Compound	Space group	Theory	Incompressibility [GPa]
hexagonal Pd₂HfSb	P6₃/mmc	r2SCAN meta-GGA	153
trirutile Cr₂MoO₆	-	r²SCAN+U	226
AuInSe2	I-42m	r²SCAN+rVV10	26
L11 PdPt	R-3m	r2SCAN meta-GGA	231